Formula & Symmetry & Method & Result \\
\hline
Ba2Ga3Al4Si & P-4m2 & r2SCAN meta-GGA & unscreened intraband plasma energy 4.61 eV; lowest principal unscreened plasma frequency 1.67 eV; lowest-energy plasmon 12.19 eV; absorptance averaged over the solar spectrum in the opaque limit 40 %; T$_{vis}$ of a 10 nm film 14 %; spectral width of the hyperbolic regime 0.20 eV \\
FeZnAl2 & P4/mmm & r2SCAN meta-GGA & ΔH$_f$ -0.1 eV/atom \\
Co$_3$FeMn$_4$ & Immm & r2SCAN meta-GGA & average Bader volume per Mn atom 11.7 Å³; average Bader volume per Fe atom 11.4 Å³; average Bader volume per Co atom 12.8 Å³ \\
Pt$_2$CaBa$_3$O$_9$ & C2/c & r2SCAN meta-GGA & ΔH$_f$ -2.0 eV/atom \\
La$_8$P$_3$Se$_4$S & R$\bar{3}$m & r2SCAN+rVV10 & spectral width of the hyperbolic regime 0.00 eV; mean imaginary dielectric constant ε₂ due to interband transitions at wavelengths of 800 to 2500 nm 6.8 \\
AgRh$_2$Mg$_3$Y$_3$ & P$\bar{6}$2m & r2SCAN meta-GGA & number of 4d electrons per yttrium atom in filled states 2.2; band center ε_4d − E$_F$ of occupied Y states -2.03 eV; number of 4d electrons per rhodium atom in filled states 8.6; band center ε_4d − E$_F$ of occupied Rh states -2.29 eV; number of 4d electrons per silver atom in filled states 9.8; band center ε_4d − E$_F$ of occupied Ag states -5.70 eV \\
Hg$_3$FrCl$_7$ & C2/m & r2SCAN+rVV10 shifted to the HSE06 gap & energy at which direct absorption first reaches 1 per micrometre 3.67 eV; calculated energy difference ΔE (absorption onset minus band gap) 0.22 eV; energy at which direct absorption first reaches 10 per micrometre 4.24 eV; absorption coefficient at 589 nm from direct transitions 0.00 per μm; theoretical maximum power conversion efficiency of a 0.5 μm thick solar cell from direct absorption 0.7 % \\
Nb$_{10}$Ge$_6$N & P$\bar{3}$1m & r2SCAN meta-GGA & free-carrier plasma frequency 3.09 eV; RMS Fermi velocity 3.15 ×10⁵ m/s; product of resistivity and mean free path 17.3 ×10⁻¹⁶ Ω m²; minimum plasma energy ħω_p 2.91 eV; maximum plasma energy ħω_p 3.43 eV; resistivity × MFP along the best axis 14.6 ×10⁻¹⁶ Ω m² \\